{"formula": "vanadium germanide VGe2", "sg": "P6222, No. 180", "xc": "r2SCAN", "remark": "metallic, and in good metals electrons carry most of the heat", "Pugh's ductility index (B/G)": 1.27, "longitudinal wave velocity [km s⁻¹]": 6.28, "S-wave velocity V_S [km s⁻¹]": 3.89, "v_m [km s⁻¹]": 4.29, "Debye temperature θ_D [K]": 525, "κ_L,min [W/(m K)]": 1.3}
{"formula": "YMnAl3", "sg": "Pnma", "xc": "r2SCAN", "elastic constant C44 [GPa]": 70.3, "elastic constant C55 [GPa]": 39.6, "elastic constant C66 [GPa]": 57.9}
{"formula": "intermetallic YMg2", "sg": "Pnma, No. 62", "xc": "r2SCAN", "ε′(633 nm)": -4.7, "optical dielectric constant (imaginary part, 633 nm)": 18}
{"formula": "lanthanum ruthenium silicide La3RuSi3", "sg": "C2/m, No. 12", "xc": "r2SCAN", "Si 3p electron count per atom (filled states)": 2.7, "occupied Si 3p band centre relative to E_F [eV]": -2.59}
{"formula": "lithium strontium aluminum antimonide LiSrAlSb2", "sg": "P3m1, No. 156", "xc": "r²SCAN+rVV10", "cell volume per atom [Å3/atom]": 28}
{"formula": "V2BaSiO8", "sg": "P-3, No. 147", "xc": "r2SCAN", "effective mass of electrons in the (001) plane [m₀]": 7.2, "electron effective mass m_e* along the c direction [m₀]": 5.3}
{"formula": "BaMgPdAu", "sg": "R3m", "xc": "r2SCAN", "volume-normalised absorption cross-section of a small spherical particle in water over 400–700 nm [μm²/μm³]": 27, "volume-normalised absorption cross-section of a small spherical particle in water over 700–1350 nm [μm²/μm³]": 6.8}
{"formula": "Ru3Sc3SiP2", "sg": "P-62m, No. 189", "xc": "r2SCAN", "volume-normalised absorption cross-section of a small spherical particle in water over 400–700 nm [μm²/μm³]": 11, "volume-normalised absorption cross-section of a small spherical particle in water over 700–1350 nm [μm²/μm³]": 4.8}
{"formula": "rubidium cerium cobalt selenide RbCeCoSe3", "sg": "Cmcm, No. 63", "xc": "HSE06", "calculated bandgap [eV]": 1.4}
{"formula": "LaCoP", "sg": "P63/mmc", "xc": "r2SCAN", "ρλ along the worst axis [×10⁻¹⁶ Ω m²]": 80.6}
{"formula": "SrAgAu", "sg": "P-6m2", "xc": "r2SCAN", "ε′(633 nm)": -6.5, "optical dielectric constant (imaginary part, 633 nm)": 15}
{"formula": "Ca2RhZn6", "sg": "P-3m1", "xc": "r2SCAN", "compression modulus [GPa]": 71}